HSE06 ΔSCF on r2SCAN+rVV10 geometries predicts that a surface Zr atom (bonded to 6 O, and to S of the adsorbate; 1.6 Å below the adsorbate-free surface's top heavy atom) beside intact adsorbed HexSH on hydroxylated monoclinic ZrO2(-111), with 4.5 bridging OH per nm² (coverage 0.75 per nm²) (remark: its lab check passed, but had no case like this; at best metastable, as a reacted form is lower; less sure for a transition metal in a compound) has a XPS chemical shift of Zr 3d5/2 from the substrate component of -0.29 eV.